* free-standing (110) slab of tetragonal (P42/nmc) ZrO2 with 6 cation layers, indexing cell 3.6 Å × 3.6 Å × 5.2 Å, O-to-NH substitution density of 1 per 26 Å² per side: r²SCAN+rVV10 (remark: not checked against measurements) relative energy of the parent bulk polymorph, referenced to bulk monoclinic P21/c 60.9 meV per cation
* a free-standing (112) film of 8 cation layers cut from tetragonal (P42/nmc) HfO2, indexed on a 3.6 × 3.6 × 5.2 Å cell, with 1 H2O taken up on each face per 36 Å² cell: r²SCAN+rVV10 (remark: not checked against measurements) relative energy of the parent bulk polymorph, referenced to bulk monoclinic P21/c 127.8 meV per cation